DFT results

ZrZn3 (space group No. 221) was studied in AM05 (remark: without LO-TO splitting), where its top zone-centre optical mode equals 226 1/cm.